compound  space group  method  remark  energy relative to the composition-weighted average of Sr<sub>2</sub>HfTiO<sub>6</sub> and Pb<sub>2</sub>HfTiO<sub>6</sub> in their I4/m forms [meV per atom]
HfO<sub>6</sub>PbSrTi  I-4  HSEsol  doubtful: it includes the strain energy of another functional's geometry  -0.796